Computed values

compound; space group; functional; calculated energy gap [eV]
MgInAlO4; R3m; r²SCAN; 3.06